{"formula": "Ni3PdSi4", "sg": "Pmm2", "xc": "r²SCAN", "C11 [GPa]": 220, "C12 [GPa]": 174, "C13 [GPa]": 128, "C22 [GPa]": 184, "C23 [GPa]": 129, "C33 [GPa]": 396}
{"formula": "Y3Co3Al", "sg": "Cmcm", "xc": "r²SCAN", "density of states at the Fermi energy [per eV per atom]": 0.54}
{"formula": "BaY2Cl8", "sg": "C2/c", "xc": "r2SCAN+rVV10", "enthalpy of formation [eV atom⁻¹]": -2.8}
{"formula": "V2RuIr5", "sg": "Pbam", "xc": "r²SCAN", "Re(ε) at 633 nm": 0.51, "ε″(633 nm)": 43}